Simulation summary

Cs5NaH4F2 in Cmmm by DFT-PBEsol (remark: doubtful: the cell and its end members may not have kept one structure) => mixing energy relative to Cs3H2F and Na3H2F in the I4/mmm structure 47.05 meV/atom